| crystal | system | theory | remark | result |
|---|---|---|---|---|
| CH3C(C)CC(CH)CH3* dissociation into CH3C(C)CH* and CH3CC* on Ru(10-11) | - | RPBE//rev-vdW-DF2 | - | activation energy from the adsorbed reactant 0.91 eV |
| the reaction cyclo[CH(O)CH2CH2CHCHCH]* → chd* + O* on Mo(110) | chd: 1,3-cyclohexadiene | optB88-vdW//rev-vdW-DF2 | the same calculation in rev-vdW-DF2 missed its lab check | activation energy from the adsorbed reactant 0.29 eV |
| the reaction Rh(hfac)(CO)2* → Rh(CF3C(O)CC(CF3)O)(CO)2* + H* on Rh(211) | hfac: hexafluoroacetylacetonate | RPBE//rev-vdW-DF2 | - | activation energy from the adsorbed reactant 1.56 eV; ETS − E(gas-phase reactant) 0.20 eV |
| the reaction SiH3* → SiH2* + H* on Si-terminated PtSi(011) (axes b < a < c) | - | RPBE//rev-vdW-DF2 | the saddle has no imaginary mode on a rigid slab | activation energy from the adsorbed reactant 0.95 eV |
| elementary step AlHBr* + * → AlH* + Br* on Al3Ti(110) with Al termination | - | rev-vdW-DF2 | this method missed its lab check; the top lies below the separated reactants or products | activation energy from the adsorbed reactant 0.21 eV |
| elementary step *HCHO → *HCO + *H on Ir(111) in the presence of 1.9 adsorbed MeCp per nm² | supercell area of 1.61 nm² | rev-vdW-DF2 | this method missed its lab check on clean surfaces' barriers; the saddle is mainly another motion than the bond's breaking | activation energy from the adsorbed reactant 0.14 eV; transition-state energy relative to the separately adsorbed products 0.69 eV |
| bond-breaking step that turns adsorbed AlClI3 into adsorbed AlI3 plus chlorine adatom on Al/Ir-terminated IrAl(110) | - | rev-vdW-DF2 | this method missed its lab check; a bond is so stretched that an adsorbate may be little more than its pieces; the path may rise further; the barrier may be far too high, as the path may not begin at the reactant's lowest pose; only an estimate, as no saddle converged | activation energy from the adsorbed reactant 1.41 eV |
| SiHF* dissociation into SiH* and F* on the Si-terminated C49-TiSi2(021) surface (a < c < b) | - | optB88-vdW//rev-vdW-DF2 | the same calculation in rev-vdW-DF2 missed its lab check | activation energy from the adsorbed reactant 0.61 eV |
| SiH4* → SiH3* + H* on Si-terminated tetragonal MoSi2(112) with 16.9 preadsorbed Si atoms/nm² | supercell area of 1.24 nm² | rev-vdW-DF2 | this method missed its lab check on clean surfaces' barriers; the surface itself rearranges; the layer rearranges into a lower form than its reference; the layer has a lower arrangement that the search missed; counts from the reactant's rearranged layer | activation energy from the adsorbed reactant 0.39 eV; transition-state energy relative to the separately adsorbed products 1.71 eV |
| the reaction AlH2(iPr-amd)* → AlH(iPr-amd)* + H* on Al/Ni-terminated NiAl(110) | iPr-amd: N,N'-diisopropylacetamidinate | rev-vdW-DF2 | this method missed its lab check | activation energy from the adsorbed reactant 0.05 eV; ETS − E(gas-phase reactant) -2.24 eV |
| reaction SiOC(CH3)(CHC(CH3)(O))* → acac* + Si* on Ni/Si-terminated NiSi(111) | acac: acetylacetonate | optB88-vdW//rev-vdW-DF2 | the same calculation in rev-vdW-DF2 missed its lab check; the surface itself rearranges; the barrier may be too low, as DFT didn't follow the whole path | activation energy from the adsorbed reactant 0.59 eV |
| CH3O(ads) → CH3(ads) + O(ads) on Si-terminated IrSi(011) (axes b < a < c) | - | RPBE//rev-vdW-DF2 | - | activation energy from the adsorbed reactant 2.40 eV |